Calculated properties

r²SCAN run on ThAgSi (P-6m2) (remark: the magnetic order is undecided) finished: net magnetic moment μ = 0.11 Bohr magnetons per atom
r²SCAN run on ZrInGeTe (P4/nmm) finished: net magnetic moment μ = 0.00 Bohr magnetons per atom
GGA-PBE run on Dy2PtAu3In2 (R3m) (remark: 4f moments left out) finished: net magnetic moment μ = 0.00 Bohr magnetons per atom
r2SCAN+rVV10 run on TaNb4MoAl2 (P-4m2) finished: net magnetic moment μ = 0.00 Bohr magnetons per atom
r2SCAN+rVV10 run on Tl2BaCl4 (P4/mmm) finished: net magnetic moment μ = 0.00 Bohr magnetons per atom
r2SCAN+rVV10 run on TaSiI4Cl4 (Pm) finished: net magnetic moment μ = 0.00 Bohr magnetons per atom
r²SCAN run on WRu3Ga2 (I4/mmm) finished: net magnetic moment μ = 0.00 Bohr magnetons per atom
r²SCAN run on Cu2TiTe3 (Imm2) finished: net magnetic moment μ = 0.00 Bohr magnetons per atom